amorphous Na2Si2O5 network, reaction Na-O + H2O → Na-OH + H-O of one molecule with one Na-O bond, at one 2.48 Å bond picked for a low transition state, with the attacked Na bonded to 4 O, and the leaving O to 1 Si and 3 Na at angles of 96°, 120° and 121° to the bond, in the product
functional: r2SCAN+rVV10
remark: a learned potential made the glass; other bonds change too
q_Bader(attacked Na): 0.88 e
q_Bader(leaving O): -1.50 e
Bader charge of the oxygen from the molecule: -1.41 e
Bader effective charge of the H atom that undergoes transfer: 0.65 e